First-principles data

r²SCAN+rVV10 run on single Ag adatom on uncoated TaC(100) finished: shortest distance to an C atom at the most stable adsorption site = 2.83 angstrom, elevation above the unadsorbed surface's outermost atom at the energetically lowest site = 2.28 angstrom, Bader charge at the lowest-energy site = -0.22 e, magnitude of the adatom's Hirshfeld magnetic moment (spin only) at the lowest-energy site = 0.00 μ_B